We ran r2SCAN-D4 on TON-type SiO2 with 4 CF2 bridges and found that its bulk modulus under uniform strain is 30.2 GPa. When 2-CH3-substituted Mg-based ZIF with F at ring positions 4 and 5 is calculated with the DFT code (rVV10), the bulk modulus under uniform strain is 3.96 GPa, the ε_s is 2.06 and the ρ is 0.980 g/cm^3.